Calculated properties

Cu₂Ta₃ (I4/mmm, tetragonal), neutral Ta monovacancy (9-fold site), 25-atom cell
functional: SG4
density of states within about 0.4 eV of the Fermi level: 0.678 states/eV per atom